{"compound": "Ba1 C2 Ni1", "space_group": "P4/nmm, No. 129", "method": "PBEsol", "enthalpy of formation [eV per atom]": 0.0}
{"compound": "K6TeS2", "space_group": "Immm", "method": "HSE06", "enthalpy of formation [eV per atom]": -1.1}
{"compound": "CsCl-type TaMo", "method": "RPA on RPBE's orbitals, for r²SCAN's lowest face", "E_surf (RPA) [J/m²]": 3.20}
{"compound": "C15b NdMgNi₄", "system": "(211) surface plane", "method": "r2SCAN", "surface energy γ [J/m²]": 1.7}